{"formula": "ordered Mg₀.₅Zn₀.₅O", "sg": "C2/m", "xc": "r2SCAN", "harmonic mean of the directional hole effective masses [m₀]": 1.067}
{"formula": "Hf₂Sn₃S₁₀", "sg": "C2/m", "case": "in the Hf₂Sn₃Se₁₀ lattice", "xc": "HSE06+D3(BJ)", "computed smallest direct gap [eV]": 1.475}
{"formula": "D03 triiron aluminide", "case": "ε_[111] = -1.2%, uniaxial", "experimental value": "unstrained Fe3Al (ordered bcc, Fm-3m): ordered moment = 2.14 μB (for Fe, Fe site with eight Fe neighbours)", "xc": "HISS", "remark": "doubtful: the cells may be in different spin or electronic states, so their differences needn't come from the stated change", "D(E) averaged from about 0.2 eV below to about 0.2 eV above EF [states/eV per atom]": 0.290, "spin polarization ratio near the Fermi energy [%]": -22.25, "maximum spin magnetic moment on a single atom [μ_B]": 3.068, "E(ε) − E(0) [meV atom⁻¹]": -69.87, "uniaxial stress (tension positive) [GPa]": 1.924}
{"formula": "Lu₄ZrAg₅", "sg": "P4/mmm", "case": "shear strain of +5.4% between the [001] and [110] directions", "xc": "LDA", "D(E) averaged from about 0.2 eV below to about 0.2 eV above EF [states/eV per atom]": 0.785}